First-principles data

compound	symmetry	case	functional	result	measured
Fe3Si	P4/mmm	-	r2SCAN	density of states within about 0.4 eV of the Fermi energy 0.809 states/eV per atom; degree of spin polarisation around EF -25.04 %; largest single-site spin moment (m_max) 2.601 μ_B	Fe3Si (DO3, Fm-3m): ordered moment = 2.23 μB (for Fe, D site, 8 nearest Fe neighbours, neutron diffraction)
LaTi2Rh2	I4/mmm	Ba substituting for La, 1 in 5	r2SCAN+rVV10	density of states within about 0.4 eV of the Fermi energy 0.880 states/eV per atom	-
orthorhombic Ag10LaSr	Pmmm, no. 47	-	PBEsol	density of states within about 0.4 eV of the Fermi energy 0.497 states/eV per atom	-
Mg3AgIn12	P4/mmm	neutral Mg vacancy (site 1 of 2), 32-atom cell	PBEsol	density of states within about 0.4 eV of the Fermi energy 0.436 states/eV per atom	-